According to PBEsol+DMFT at 600 K with a fixed double counting, Nb4VN5 (P63/mmc, No. 194) (double counting: fixed, bands: pbesol, kelvin: 600) has a smaller of the magnetic-ion shares of the valence and conduction band edge states in DMFT, taken as 0 when no gap exists or a wide band sets it of 0.00 %.
At the r²SCAN+U level, RbLiFe2O4 (R3) shows a density of 3.58 g/cm3 and an E_compound − E_competing phases of 37 meV per atom.
According to r²SCAN, Mo3O5(OH) (P21/c, No. 14) has a largest local moment of 0.81 Bohr magnetons, a saturation magnetic polarisation Js of 0.00 T and a magnitude of the spin polarization at the Fermi level of 0.00 %.
According to r²SCAN+U+rVV10, CoInF7 (Pnma, No. 62) has an E_form of -2.18 eV per atom.
At the r²SCAN+DMFT at 600 K with a fixed double counting level, ScCoPdIn (F-43m, No. 216) (double counting: fixed, bands: r2scan, kelvin: 600) shows a smaller of the magnetic-ion shares of the valence and conduction band edge states in DMFT, taken as 0 when no gap exists or a wide band sets it of 0.00 %.
At the r²SCAN level, Mg4Fe4Co2AlGe6 (Cmm2, No. 35) shows a largest local moment of 2.46 Bohr magnetons, a saturation magnetic polarisation Js of 0.00 T and a magnitude of the spin polarization at the Fermi level of 0.00 %.
According to G0W0 from HSE06 with spin-orbit coupling, BiGeTe3 (P-31c, No. 163) has an E_inv (G0W0, negative for inverted bands) of 0.30 eV and a G₀W₀ margin of the topological class of 0.30 eV.
According to r²SCAN+U, Cu3Mn2SbO6 (C2/m, No. 12) has an average volume per atom of 12.9 Å3/atom.
According to r²SCAN+rVV10, Au2SbO3 (P-31m) has an E_form of -0.69 eV per atom.
According to r²SCAN, the (10-1) surface of NaYbScS3 (C2/m) has a work function of 3.04 eV.
At the r²SCAN level, YNi2Au3 (Cm, No. 8) shows an average volume per atom of 16.5 Å3/atom.
At the r²SCAN level, MoN (Pm-3m, No. 221) shows a density of 7.98 g/cm3, a cohesive energy of 5.65 eV per atom and a DOS(EF) of 0.384 per eV per atom. In the lab, MoN (hexagonal) shows a density of 9.18 g/cm³ (theoretical (full) density).